Computed values

DSH gives Hg_Ga (site 1 of 3) in alpha-GaTe (1 out of 18) a total spin moment ms of the cell of 1 Bohr magnetons and a max. atomic spin moment ms of 0.232 Bohr magnetons.
r²SCAN predicts that a neutral B interstitial in LaPd3S4 [Pm-3n] (32-atom cell, from the pure elements) has a defect formation enthalpy ΔHf of 2.2 eV.
r²SCAN predicts that tetragonal Ga2AuRh4Fe [P4/mmm, #123] (remark: doubtful: it relaxed to a cell whose proportions differ from the given one's by over 8%) has a density of electronic states g(E) within roughly 0.4 eV on either side of the Fermi level of 0.491 states/eV per atom, a spin polarisation near the Fermi level of -31.25 % and a max. atomic spin moment ms of 3.451 Bohr magnetons.
r²SCAN gives CrB-type NbB a density of electronic states g(E) within roughly 0.4 eV on either side of the Fermi level of 0.233 states/eV per atom.